Computed values

Crystal & Space group & Theory & Result \\
\hline
Cs$_{2}$CdI$_{3}$Cl & Immm & hybrid DFT (HSE06) & calculated lowest direct bandgap 3.10 eV; calculated band gap in the presence of spin-orbit coupling 2.65 eV; calculated E$_{g}$^dir (with SOC) 2.79 eV \\
TaNb$_{2}$In & P4/mmm & DFT (r2SCAN) & CIE 1976 lightness 80; CIE 1976 a* coordinate -2; CIELAB b* 3; C* value in CIELAB color space 3 \\
CaCuO2 & P4/mmm & r²SCAN+U & average volume of calcium atoms by Bader partitioning 11.1 Å³; average volume of copper atoms by Bader partitioning 11.0 Å³; average volume of oxygen atoms by Bader partitioning 12.3 Å³ \\
Na$_{2}$Zn$_{2}$Si$_{2}$O$_{7}$ & Ama2 & hybrid DFT (HSE06) & calculated lowest direct bandgap 5.60 eV; calculated band gap in the presence of spin-orbit coupling 5.31 eV \\
CuI$_{3}$ & P$\bar{1}$ & r²SCAN+rVV10 & net magnetic moment μ 0.00 μB/atom \\
Sc$_{6}$HfAl & P4/mmm & DFT (r2SCAN) & heat of formation -0.04 eV per atom \\
PbMn(SeO$_{4}$)$_{2}$ & R32 & r²SCAN+U shifted to the HSE06 gap & RI at 589 nm (polarization ⊥ c) 1.97; RI at 589 nm (along c) 1.94 \\
BiIrS & Pca2$_{1}$ & r²SCAN shifted to the HSE06 gap & refractive index in the long-wavelength limit 4.11; ε$_{∞}$ 16.9; RI at 589 nm 5.24; long-wavelength Δn 0.142; birefringence at 589 nm 0.360; direct absorption onset at α = 1 μm⁻¹ 1.72 eV \\